At the r2SCAN meta-GGA level, the (110) surface of GaAlNP (Pmc21) (12.1 Å film) shows an ionization energy of 5.43 eV.

According to r2SCAN meta-GGA, a neutral Ga vacancy in SrCo2Ga2 (I4/mmm) (25-atom cell, from the pure elements) has an E_f of 1.14 eV.

According to r2SCAN meta-GGA, Cu substituting for Pt (site 1 of 4) in Pt9Zn2Sn (P4/mmm) (1 in 18) has a density of states within about 0.4 eV of the Fermi energy of 0.619 states/eV per atom.

According to DFT (PBEsol), Cu6MnWSe8 (P-4m2) has a maximum local spin moment of 2.916 Bohr magnetons.